DFT results

| Formula | Symmetry | Theory | Density of states within about 0.4 eV of the Fermi level [states/eV per atom] |
|---|---|---|---|
| Co8SiGe3 | P-6m2 | DFT (LDA) | 1.271 |